{"compound": "ZrNbN2", "space_group": "Pmm2", "method": "PBE", "remark": "doubtful: it includes the strain energy of another functional's geometry", "energy of formation [eV per atom]": -1.2}
{"compound": "WPtSi", "space_group": "Cmcm", "method": "PBE", "energy of formation [eV per atom]": 0.0}
{"compound": "CoIrPAs", "space_group": "Pmm2", "method": "MACE-MPA-0 (machine-learned potential)", "energy of formation [eV per atom]": -0.2}
{"compound": "InSb3Te6", "system": "sheet", "method": "PBEsol+D3", "remark": "doubtful: it includes the strain energy of another functional's geometry", "energy of formation [eV per atom]": -0.1}
{"compound": "VWN2", "space_group": "Imm2", "method": "PBE", "energy of formation [eV per atom]": -0.7}
{"compound": "Na2TaNbO6", "space_group": "P4/m", "method": "PBE", "energy of formation [eV per atom]": -2.6}
{"compound": "HfSi7C4Ge4", "space_group": "P3m1", "method": "PET-OMat-S (machine-learned potential)", "remark": "doubtful: it includes the strain energy of another functional's geometry", "energy of formation [eV per atom]": 0.1}
{"compound": "Sr4V2BiO9", "space_group": "Cm", "method": "PBE+U", "energy of formation [eV per atom]": -2.8}
{"compound": "Sn2GeSi3N8", "space_group": "Pm", "method": "PBE+D3", "remark": "doubtful: it includes the strain energy of another functional's geometry", "energy of formation [eV per atom]": -0.4}
{"compound": "Sn3P2", "space_group": "Pn-3m", "method": "LDA", "energy of formation [eV per atom]": 0.4}
{"compound": "VWSi4", "space_group": "C2/m", "method": "PBE", "energy of formation [eV per atom]": -0.4}
{"compound": "PtPdSi", "space_group": "P-62m", "method": "LDA", "energy of formation [eV per atom]": -0.8}
{"compound": "GaB3N2P2", "space_group": "P3m1", "method": "PET-OMat-S (machine-learned potential)", "remark": "doubtful: it includes the strain energy of another functional's geometry", "energy of formation [eV per atom]": 0.1}
{"compound": "PbGeSe3", "space_group": "R3m", "method": "PET-MAD-S 1.6 (machine-learned potential)", "remark": "doubtful: it includes the strain energy of another functional's geometry", "energy of formation [eV per atom]": -0.2}
{"compound": "rock-salt ScN", "method": "SevenNet-l3i5 (machine-learned potential)", "energy of formation [eV per atom]": -2.0, "lab value": "formation enthalpy -75 kcal/mol (298 K)"}
{"compound": "AlNbO4", "space_group": "P2/c", "method": "SevenNet-l3i5 (machine-learned potential)", "energy of formation [eV per atom]": -2.7}
{"compound": "Ta3FeS6", "space_group": "P6_322", "system": "FM spin arrangement", "method": "PBE", "energy of formation [eV per atom]": -1.0}
{"compound": "InB2N3", "space_group": "Amm2", "method": "PET-OMAD-S (machine-learned potential)", "remark": "doubtful: it includes the strain energy of another functional's geometry", "energy of formation [eV per atom]": -0.4}
{"compound": "RbK2Ni3F9", "space_group": "P6_3/mmc", "method": "PBE+U", "energy of formation [eV per atom]": -2.7}
{"compound": "Ga6Te2Se3S", "space_group": "Cm", "method": "PBE+D3(BJ)", "energy of formation [eV per atom]": -0.5}
{"compound": "Ba2SrZrTi2O9", "space_group": "Cmmm", "method": "vdW-DF", "energy of formation [eV per atom]": -3.5}
{"compound": "Ti2CN", "space_group": "C2/m", "method": "PBEsol", "energy of formation [eV per atom]": -1.5}
{"compound": "Ge3Si", "space_group": "P-4m2", "method": "LAK", "energy of formation [eV per atom]": 0.0}
{"compound": "Sn2SrCaTi4O12", "space_group": "I4/mmm", "method": "LDA", "energy of formation [eV per atom]": -3.0}
{"compound": "Y2Pt8GaAl", "space_group": "Cmmm", "method": "PBEsol", "energy of formation [eV per atom]": -0.9}
{"compound": "Pt2GeSi", "space_group": "Pmc2_1", "method": "MS2", "remark": "doubtful: it includes the strain energy of another functional's geometry", "energy of formation [eV per atom]": -0.5}
{"compound": "LiHg2Al2", "space_group": "P4/nmm", "method": "SevenNet-l3i5 (machine-learned potential)", "energy of formation [eV per atom]": 0.0}
{"compound": "Sn3N4", "space_group": "I-43d", "method": "SevenNet-l3i5 (machine-learned potential)", "energy of formation [eV per atom]": 0.3}
{"compound": "BaSrZr2O6", "space_group": "P4/mmm", "method": "MACE-MPA-0 (machine-learned potential)", "energy of formation [eV per atom]": -3.4}
{"compound": "Pb2Ge5Si5", "space_group": "P3m1", "method": "PBE", "energy of formation [eV per atom]": 0.2}
{"compound": "Ti2NbN3", "space_group": "C2/m", "system": "C2/m configuration, 44% heteroatomic pairs", "method": "rev-vdW-DF2", "remark": "doubtful: it includes the strain energy of another functional's geometry", "energy of formation [eV per atom]": -1.7}
{"compound": "WTiCN", "space_group": "R3m", "method": "PET-OMat-S (machine-learned potential)", "energy of formation [eV per atom]": -0.7}